DFT results

formula	system	method	remark	diagonal component of the surface stress tensor along the 5.90 Å cell edge (tension positive) [N/m]	surface stress ⊥ 5.90 Å cell edge (+ tensile, − compressive) [N/m]	absolute shear surface stress along the 5.90 Å lattice vector [N/m]
a free-standing (100) film of 6 cation layers cut from rutile (P42/mnm) TiO2	2×2 cell, with 3 × (O replaced by 2 F) on each face per 54 Å² cell	r2SCAN+rVV10	not checked against measurements	0.31	0.10	0.18